First-principles data

Calculations on Mn2VAl in #225 with r2SCAN yield a G-modulus of 82 GPa and a modulus of elasticity of 195 GPa.
Calculations on Ti3TaGe2C2 in #156 with r2SCAN yield a G-modulus of 107 GPa and a modulus of elasticity of 268 GPa.
Calculations on Fe3Ni4H in #139 with r2SCAN yield a G-modulus of 97 GPa and a modulus of elasticity of 251 GPa.
With r²SCAN+rVV10, we obtain for ordered Mg0.6Hg0.4Se in #119 a G-modulus of 15 GPa and a modulus of elasticity of 41 GPa.
Calculations on ScTiSb in P4/nmm with r2SCAN yield a G-modulus of 48 GPa and a modulus of elasticity of 124 GPa.
With r2SCAN, we obtain for ZrNi4Zn in #216 a G-modulus of 78 GPa and a modulus of elasticity of 205 GPa.
With r²SCAN+rVV10, we obtain for BaRh in #63 a G-modulus of 14 GPa and a modulus of elasticity of 38 GPa.
Calculations on matlockite (PbClF) in P4/nmm with r²SCAN+rVV10 yield a G-modulus of 23 GPa and a modulus of elasticity of 61 GPa.
Calculations on HfTa3Si2 in #42 with r2SCAN yield a G-modulus of 130 GPa and a modulus of elasticity of 323 GPa.
Calculations on filled skutterudite CeRu4As12 with r2SCAN yield a G-modulus of 89 GPa and a modulus of elasticity of 220 GPa.
Calculations on Sr2La2O5 in #64 with PBEsol yield a G-modulus of 48 GPa and a modulus of elasticity of 125 GPa.
With r2SCAN, we obtain for Ba8Bi10O27 in #148 a G-modulus of 46 GPa and a modulus of elasticity of 119 GPa.
Calculations on Cs2GeTe3 in #12 with r²SCAN+rVV10 yield a G-modulus of 4 GPa and a modulus of elasticity of 11 GPa.
Calculations on Sc2AgTl in #225 with r²SCAN+rVV10 yield a G-modulus of 40 GPa and a modulus of elasticity of 103 GPa.
With r2SCAN, we obtain for ordered BeSnAs1.5P0.5 in #5 a G-modulus of 49 GPa and a modulus of elasticity of 119 GPa.
Calculations on HfTi3C4 in Pm-3m with r2SCAN yield a G-modulus of 190 GPa and a modulus of elasticity of 456 GPa.
With r2SCAN, we obtain for Ba8Zr3Sb4O24 in #139 a G-modulus of 86 GPa and a modulus of elasticity of 214 GPa.
Calculations on BaSn2Bi in Cm with r²SCAN+rVV10 yield a G-modulus of 16 GPa and a modulus of elasticity of 41 GPa.
With r²SCAN+U, we obtain for CrTiTaO6 in #102 a G-modulus of 114 GPa and a modulus of elasticity of 295 GPa.
Calculations on Li7W5O16 in #1 with r²SCAN+U+rVV10 yield a G-modulus of 57 GPa and a modulus of elasticity of 143 GPa.
With r2SCAN, we obtain for Sc2Ga3 in #43 a G-modulus of 53 GPa and a modulus of elasticity of 133 GPa.
Calculations on SrCa2Ir in #62 with r2SCAN yield a G-modulus of 17 GPa and a modulus of elasticity of 44 GPa.
Calculations on NaNiIO6 in #149 with r²SCAN+U yield a G-modulus of 41 GPa and a modulus of elasticity of 102 GPa.
With r²SCAN+rVV10, we obtain for CuBe2GaTe4 in I-4 a G-modulus of 35 GPa and a modulus of elasticity of 88 GPa.